First-principles data

1. AgMg2Nd (space group Fm-3m): DFT (r2SCAN) mean Bader basin volume (Nd) 26.8 Å³, mean Bader basin volume (Mg) 11.5 Å³, mean Bader basin volume (Ag) 41.1 Å³